Simulation summary

## clean copper (100) surface, RuO4 adsorbed, lateral cell area: 1.01 nm²
RPBE//r2SCAN+rVV10 results
remark: not checked against measurements
molecular E_ads, negative for exothermic adsorption: -1.23 eV

## bare TiN(100), reaction Mo(CO)6 → Mo(CO)5* + CO* at a full inhibitor layer of 2,2,6,6-tetramethyl-3,5-heptanedione (enol) (bound by Hthd → C11H19O2* + ½ H2; 1.7 per nm²), 1.78 nm² cell
optB88-vdW//r2SCAN+rVV10 results
remark: not checked against measurements; an unconfirmed saddle; its electronic state is in doubt
activation barrier relative to the adsorbed state: 0.85 eV

## bare Ru(0001) versus 4H-SiC(0001), with one H on each top Si atom, initial uptake of RuO4 with no inhibitor, at 10 Pa precursor
transition-state theory on r2SCAN+rVV10 (no better than guessing on published processes) results
remark: this method missed its lab check on sticking probabilities; first steps on ideal surfaces, not a film's selectivity; this approach missed its lab check on selectivity; uptake on Ru(0001) may be too high
log10(r(Ru(0001))/r(H-terminated SiC)) at 150 °C: 6.0
log10(r(Ru(0001))/r(H-terminated SiC)) at 250 °C: 5.4
log10(r(Ru(0001))/r(H-terminated SiC)) at 350 °C: 4.9

## hydroxylated hexagonal La₂O₃(0001) (10.0 OH/nm²), reaction MoF6 → MoF5* + F*, lateral cell area: 1.20 nm²
optB88-vdW//r2SCAN+rVV10 results
remark: r2SCAN+rVV10 missed its lab check on barriers; includes a surface proton's move; other bonds change too; the slab has a lower form; the surface has many forms, and lower ones may exist
activation barrier relative to the adsorbed state: 0.75 eV

## a-Al₂O₃ with a surface OH coverage of 7.2 per nm², reaction WOCl4 → WOCl3* + Cl* at a full inhibitor layer of aniline (bound by aniline + OH* → C6H6N* + H2O; 4.5 per nm²), less one molecule per cell,, lateral cell area: 1.11 nm²
optB88-vdW//r2SCAN+rVV10 results
remark: not checked against measurements; one patch of a glass that a learned potential made; the slab has a lower form
ΔE, separated reactants → adsorbed products: 0.94 eV

## bare Ru(0001), reaction [C5H14NSi]* + Hf(MeCp)2Me2 → Me* + [C5H14NSi]Hf(MeCp)2Me* (Hf(MeCp)2Me2 = dimethylbis(methylcyclopentadienyl)hafnium) at a full inhibitor layer of (dimethylamino)trimethylsilane (bound by SiMe3(NMe2) → SiC5H14N* + ½ H2; 1.9 per nm²), 1.57 nm² cell
optB88-vdW//r2SCAN+rVV10 results
remark: not checked against measurements; from a constrained structure, not a true saddle; the top may be a constrained point on the way into the layer
TS energy relative to separated reactants: 0.22 eV

## clean tungsten (110) surface, reaction WF6 → WF5* + F* at a full inhibitor layer of bis(dimethylamino)dimethylsilane (bound by SiMe2(NMe2)2 → SiC4H12N* + C2H6N*; 1.3 per nm²), lateral cell area: 1.48 nm²
r2SCAN+rVV10 results
remark: the inhibitors move aside, over an unknown barrier
Bader charge on the reacting F atom in the transition state: -0.75 e

## Cu2O(100) with 5.6 bridging OH per nm² (a model of copper's native oxide), carrying the product of O-H* + MoF6 → O-MoF5* + HF, reaction MoF5* + H2 → MoHF4* + HF, 1.43 nm² cell
optB88-vdW//r2SCAN+rVV10 results
remark: not checked against measurements; other bonds change too; the precursor's own reaction is doubtful
ΔE_r for non-interacting reactants going to non-interacting products: 1.84 eV
E_des of the gaseous product: 0.77 eV